First-principles data

With DFT-r2SCAN, we obtain for orthorhombic La5CO4 (space group No. 71) an elastic constant (C11) of 212 GPa, an elastic constant (C12) of 65.1 GPa, an elastic constant (C13) of 98.2 GPa, an elastic constant (C22) of 232 GPa, an elastic constant (C23) of 64.1 GPa and an elastic constant (C33) of 200 GPa.
Calculations on hexagonal YV6Sn6 (space group No. 191) with DFT-r2SCAN yield a permittivity at 633 nm (ε1) of 2.8 and a permittivity at 633 nm (ε2) of 16.